[HSE06 on r2SCAN geometries] a-In–Ga–Zn–O with cation ratio In:Ga:Zn = 4:1:1, O atom (bonded to 2 In, 1 Ga and 1 Zn; 3.99 Å from the defect) at interstitial H (charge -1; as a hydroxyl; nearest metals Zn at 2.5 Å, In at 2.5 Å, In at 2.7 Å, In at 2.8 Å and In at 3.0 Å) (remark: such values missed their lab check; a learned potential made the glass; metals trap two of the electrons, and in HSE06 such forms are almost never as stable as charge +1; includes a lasting rearrangement of the glass): ¹⁷O QCC (C_Q) = -2.49 MHz
[LAK on r2SCAN geometries] amorphous indium-zinc oxide (1:5 In:Zn), O atom (bonded to 4 Zn; 3.31 Å from the defect) at interstitial H (charge -1; as H on metal; nearest metals In at 1.8 Å, Zn at 1.8 Å, Zn at 2.8 Å, Zn at 2.9 Å and Zn at 3.0 Å) (remark: such values missed their lab check; a learned potential made the glass; usually not the lowest form at this charge; the sign means little, as η is near 1): ¹⁷O QCC (C_Q) = 1.69 MHz
[LAK on r2SCAN geometries] a-In–Ga–Zn–O with cation ratio In:Ga:Zn = 3:1:1, O atom (bonded to 2 In, 1 Ga and 1 Zn; 3.40 Å from the defect) at an O vacancy (charge 0; the missing O was bonded to 2 In and 2 Zn; nearest metals Zn at 1.4 Å, Zn at 1.5 Å, In at 2.4 Å, In at 2.6 Å and Zn at 3.6 Å) (remark: such values missed their lab check; a learned potential made the glass): ¹⁷O QCC (C_Q) = 2.90 MHz
[DFT (r2SCAN)] amorphous In-Ga oxide (In:Ga = 1:5), O atom (bonded to 3 Ga; to 2 Ga without the defect; 3.50 Å from the defect) at interstitial H (charge +1; as a hydroxyl; nearest metals Ga at 2.3 Å, Ga at 2.5 Å, Ga at 2.6 Å, Ga at 2.7 Å and Ga at 2.9 Å) (remark: such values missed their lab check; a learned potential made the glass): ¹⁷O QCC (C_Q) = 6.01 MHz, EFG tensor asymmetry = 0.41
[LAK on r2SCAN geometries] amorphous Ga2O3, O atom (bonded to 3 Ga; 1.85 Å from the defect) at an O vacancy (charge +2; the missing O was bonded to 3 Ga; nearest metals Ga at 1.6 Å, Ga at 2.5 Å, Ga at 2.7 Å, Ga at 3.2 Å and Ga at 3.3 Å) (remark: such values missed their lab check; a learned potential made the glass): ¹⁷O QCC (C_Q) = 7.42 MHz
[HSE06 on r2SCAN geometries] a-In–Ga–Zn–O with cation ratio In:Ga:Zn = 10:1:1, O atom (bonded to 3 In; 3.65 Å from the defect) at an O vacancy with one H 2.6 Å away (charge -1; as H on metal; the missing O was bonded to 3 In; the metals nearest to the vacant site are In at 1.9 Å, In at 2.2 Å, In at 2.3 Å, In at 2.9 Å and Zn at 3.2 Å) (remark: such values missed their lab check; a learned potential made the glass; it may ionize in a larger cell; metals trap two of the electrons, and in HSE06 such forms are almost never as stable as charge +1): ¹⁷O QCC (C_Q) = 3.78 MHz
[HSE06 on r2SCAN geometries] amorphous In-Ga-Zn oxide (In:Ga:Zn = 1:1:2), O atom (bonded to 1 Ga and 3 Zn; 2.51 Å from the defect) at interstitial H (charge -1; as H on metal; nearest metals Ga at 1.6 Å, In at 2.2 Å, Zn at 2.6 Å, Zn at 2.7 Å and Ga at 3.6 Å) (remark: such values missed their lab check; a learned potential made the glass; usually not the lowest form at this charge; includes a lasting rearrangement of the glass): ¹⁷O QCC (C_Q) = -1.81 MHz
[LAK on r2SCAN geometries] amorphous indium-zinc oxide (1:1 In:Zn), O atom (bonded to 2 In and 1 Zn; 3.68 Å from the defect) at an O vacancy (charge 0; the missing O was bonded to 3 In; nearest metals In at 2.0 Å, In at 2.3 Å, In at 2.6 Å, Zn at 3.2 Å and Zn at 3.3 Å) (remark: such values missed their lab check; a learned potential made the glass; it may ionize in a larger cell): ¹⁷O QCC (C_Q) = 4.79 MHz